First-principles data

[r2SCAN] Σ5(310) GB in Mo with S substituted at the expanded site (3× supercell): grain boundary segregation energy per defect = -1.68 eV, specific grain-boundary energy = 1.26 J/m2, excess volume V_ex = 0.532 angstrom, RA product = 0.8576 fΩ m²
[PET-MAD (a learned potential)] Cu Σ13(134) grain boundary with a vacancy at the loose site in a 2-fold supercell: grain boundary segregation energy per defect = -0.0162 eV, specific grain-boundary energy = 1.20 J/m2, excess volume V_ex = 0.429 angstrom